Crystal, System, Functional, Remark, Energy relative to the bulk rutile (P42/mnm) phase and free NH3 and H2O at 0 K [meV per cation], Energy of the crystal that it was cut from relative to the bulk rutile (P42/mnm) phase [meV per cation]
free-standing brookite TiO2 nanosheet with (100) faces and 6 cation layers, "planes indexed in a 9.2 Å × 5.4 Å × 5.1 Å cell, 3 O → 2 N exchanges at a coverage of 1 per 28 Å² cell on each face", one-shot HSE06 on r2SCAN+rVV10 orbitals and geometries, not checked against measurements; these methods wrongly put other TiO2 phases below rutile, 981.3, -42.7